Calculated properties

At the DFT (r2SCAN) level, AcGaSi (P-6m2) shows an average volume per atom of 24.4 A^3/atom.
At the hybrid DFT (HSE06) level, Zn₃Te₂Br₂ (#8) shows a calculated smallest direct gap of 2.23 eV.
According to VASP (PBE, half hole), the HO–Si–Si–F surface dimer has an oxygen 1s binding-energy shift ΔEB of -0.19 eV, a Si 2p chemical shift for the left atom of 0.83 eV and a Si 2p XPS shift of the right-hand atom of 1.01 eV.
At the DFT (r2SCAN) level, ThCu5Sb (P21/m) shows an average volume per atom of 16.6 A^3/atom.
At the DFT (r2SCAN) level, LiZn(CO₃)(OH) (#31) shows a heat of formation of -1.66 eV per atom.
According to HSE06 defect energies with mass action, tantalum-doped WS₂ with a dopant concentration of 10^20.5 cm⁻³, annealed at 425 °C after growth at 950 °C, an anion share of 0.7 and a hydrogen partial pressure of 10^−3.5 bar (remark: hydrogen from H2 or its compound with the anion, whichever gives it the lower chemical potential) has a log₁₀ of the free-hole density nh in cm⁻³ of 20.50 and a chemical-potential supersaturation of -0.0951 eV.
According to DFT (r2SCAN), Co₃AlO₆ (#146) has an incompressibility of 272 GPa.
According to r²SCAN+D4, a (001)-oriented ThSbCl surface (#129) (alternative termination) has a work function of 5.15 eV.
At the DFT (PBE) level, a (010)-oriented CuHg₄Te₅ surface (#44) shows a work function of 5.06 eV.
According to r²SCAN+rVV10, ZnSbO2Cl (Cmcm) has a calculated density of 3.99 g/cc, an energy relative to competing phases of 79 meV atom⁻¹ and a cohesive energy per atom of 3.73 eV per atom.
At the DFT (r2SCAN) level, a (201)-oriented LuIrSi surface (#62) shows a surface energy of 1.86 J/m^2.
At the DFT (r2SCAN) level, YNbSi (#139) shows a maximum local magnetic moment of 0.18 μ_B, a μ_0M_s of 0.00 T, an absolute value of the spin polarization at EF of 0.0 % and a FM stabilisation energy against the most favourable competing order of -14 meV per magnetic atom.
According to DFT (PBE), H3C–Si–S–Si–H dimers has a combined strain and steric hindrance energy of 0.40 eV per dimer and an IE of 4.59 eV.
According to r²SCAN+rVV10, averaged at 300 K, lithium hexafluorotitanate (Li₂TiF₆) (#162) has a direction-averaged hole mass of 4.19 m0.
According to DFT (PBE), NiPtBe₂ (#225) has an average volume per atom of 10.3 A^3/atom.
According to r²SCAN+rVV10, a (0001)-oriented CsIr₃Ge₅ surface (#191) (alternative termination) (remark: perhaps lowered by a distortion) has a surface energy of 0.42 J/m^2.